We ran r2SCAN+SOC on B2 AgLa (1 1 0) (10.6 Å thick layer) and found that its specific surface energy is 0.80 J/m^2.

When InIr2W (1 1 0) (space group P4/mmm, No. 123) (12.1 Å thick layer) is calculated with PBEsol, the specific surface energy is 2.37 J/m^2.

We ran PET-OMAD-S (machine-learned potential) on NSc2 (11-20) (space group P63mc, No. 186) (4.8 Å thick layer) (remark: doubtful: the cells may differ in a second way, such as a distortion that only some of them made, so their differences needn't come from the stated change) and found that its specific surface energy is 1.67 J/m^2.

We ran PBEsol on the (100) surface of Bi2SSe2 (space group Pnma) (11.5 Å film) and found that its specific surface energy is 0.17 J/m^2.

When AgCu3Ti2 (11-20) (space group P3m1, No. 156) (4.0 Å thick layer) is calculated with MACE-MPA-0 (machine-learned potential), the specific surface energy is 1.29 J/m^2.

We ran PBEsol on CaIn2 (11-20) (space group P63/mmc, No. 194) (7.3 Å thick layer) (remark: doubtful: the cells may differ in a second way, such as a distortion that only some of them made, so their differences needn't come from the stated change) and found that its specific surface energy is 0.82 J/m^2.

We ran r2SCAN on the (10-10) surface of Sc4Rh2CoPd (space group R-3m) (5.2 Å film) and found that its specific surface energy is 1.75 J/m^2.

When scheelite lanthanum niobate (1 0 1) (14.6 Å thick layer) is calculated with r2SCAN+rVV10+SOC (remark: doubtful: it includes the strain energy of another functional's geometry), the specific surface energy is 1.23 J/m^2.

We ran r2SCAN on the (11-20) surface of IrCo3Ni2 (space group P3m1) (3.8 Å film) (remark: doubtful: it includes the strain energy of another functional's geometry) and found that its specific surface energy is 2.49 J/m^2.

When GaSc2Te (0 1 0) (space group Cmcm, No. 63) (11.0 Å thick layer) is calculated with PET-OMat-S (machine-learned potential), the specific surface energy is 0.14 J/m^2.

We ran PET-OMAD-S (machine-learned potential) on Al4CaPt (1 1 0) (space group Cmcm, No. 63) (12.1 Å thick layer) and found that its specific surface energy is 1.21 J/m^2.

We ran PBEsol on the (001) surface of Sc2TiO5 (space group Cmcm) (15.0 Å film) and found that its specific surface energy is 1.11 J/m^2.

When CaTl3 (3 1 1) (space group Pm-3m, No. 221) (5.7 Å thick layer) is calculated with PET-OMat-S (machine-learned potential) (remark: doubtful: the cells may differ in a second way, such as a distortion that only some of them made, so their differences needn't come from the stated change), the specific surface energy is 0.41 J/m^2.

When NiV (1 1 0) (space group P4/mmm, No. 123) (7.0 Å thick layer) is calculated with LDA (remark: doubtful: it includes the strain energy of another functional's geometry), the specific surface energy is 3.24 J/m^2.

We ran vdW-DF3-opt2 on N4NbTiZr2 (1 1 0) (space group P4mm, No. 99) (8.9 Å thick layer) (remark: doubtful: it includes the strain energy of another functional's geometry) and found that its specific surface energy is 1.59 J/m^2.

We ran HISS on BaFe2Si2 (1 0 1) (space group I4/mmm, No. 139) (3.8 Å thick layer) (remark: doubtful: it includes the strain energy of another functional's geometry) and found that its specific surface energy is 0.16 J/m^2.

We ran r2SCAN on the (010) surface of Co2Hf3Ge4 (space group C2/m) (4.0 Å film) and found that its specific surface energy is 1.58 J/m^2.

We ran HSE06 on the (001) surface of Ag3Te2 (space group P-421m) (20.5 Å film) (remark: doubtful: it includes the strain energy of another functional's geometry) and found that its specific surface energy is 0.21 J/m^2.

We ran PBEsol on Al4Co3 (11-20) (space group R3m, No. 160) (6.8 Å thick layer) and found that its specific surface energy is 1.70 J/m^2.

When HfInNiPt (1 1 0) (space group F-43m, No. 216) (11.3 Å thick layer) is calculated with r2SCAN, the specific surface energy is 1.48 J/m^2.

When ordered Mg0.5Cd0.5S0.5Se0.5 (1 0 0) (space group Pmn21, No. 31) (8.3 Å thick layer) is calculated with PET-OMAD-S+D3(BJ) (machine-learned potential), the specific surface energy is 0.63 J/m^2.

We ran PBEsol on BiGaSr4 (1 1 0) (space group C2/c, No. 15) (15.1 Å thick layer) (remark: doubtful: a label or description may not fit the structure that was computed) and found that its specific surface energy is 0.40 J/m^2.

When Ge4ScZr (0 1 0) (space group Amm2, No. 38) (3.8 Å thick layer) is calculated with PBEsol, the specific surface energy is 1.62 J/m^2.

We ran PBEsol on Se4V3 (1 1 0) (space group C2/m, No. 12) (9.6 Å thick layer) (remark: not the ground state) and found that its specific surface energy is 0.94 J/m^2.

When dititanium nitride (10-11) (space group P-31m, No. 162) (12.9 Å thick layer) is calculated with r2SCAN+D3(BJ), the specific surface energy is 2.89 J/m^2.

When CoFe3Mn (0 1 0) (space group Cm, No. 8) (5.9 Å thick layer) is calculated with MACE-MPA-0 (machine-learned potential), the specific surface energy is 2.41 J/m^2.

We ran SevenNet-l3i5 (machine-learned potential) on Co3FeGe (0 1 0) (space group Cmcm, No. 63) (14.1 Å thick layer) and found that its specific surface energy is 2.41 J/m^2.

We ran HSE06 on Ga3MgNi4 (10-10) (space group R-3m, No. 166) (5.9 Å thick layer) (remark: doubtful: it includes the strain energy of another functional's geometry) and found that its specific surface energy is 1.63 J/m^2.

When CuHgO2 (0 1 0) (space group C2/m, No. 12) (4.5 Å thick layer) is calculated with r2SCAN, the specific surface energy is 1.39 J/m^2.

When GeNiTa (1 0 0) (space group Pnma, No. 62) (6.2 Å thick layer) is calculated with LDA (remark: doubtful: it includes the strain energy of another functional's geometry), the specific surface energy is 3.25 J/m^2.

We ran HSE06 on SSe5Sn5 (0 1 0) (space group C2/m, No. 12) (8.7 Å thick layer) (remark: doubtful: it includes the strain energy of another functional's geometry) and found that its specific surface energy is 0.19 J/m^2.

We ran PBEsol on Al2Ba3Sn2 (1 0 0) (space group Immm, No. 71) (9.1 Å thick layer) and found that its specific surface energy is 0.78 J/m^2.